First-principles data

1. VSn₄S₁₀ in P3̄m1: r²SCAN+D3(BJ) cell volume per atom 21.9 Å^3/atom
2. Sc8AsPS4 in Amm2: MS-B86bl (remark: doubtful: it includes the strain energy of another functional's geometry) formation enthalpy -1.49 eV per atom
3. ordered Mg₀.₅Zn₀.₅O in I4₁/amd: SevenNet-l3i5 (machine-learned potential) formation enthalpy -2.00 eV per atom
4. Mn₂B₃ in P6₃/mmc: HISS (remark: without LO-TO splitting) highest optical phonon frequency at Γ 896 cm-1
5. CrVF₆ in R3̄: HSE06 magnetic moment 0.62 μB/atom
6. Ag₂UF₆ in P6̄2m: PBEsol+U magnetic moment 0.22 μB/atom
7. Gd₂AgPtAl₈Ge₄ in C2/m: HSEsol theoretical band gap Eg 0.00 eV
8. C₁₁H₁₇NO₃ in P1: rVV10 d_max from H to its first coordination shell 1.105 angstrom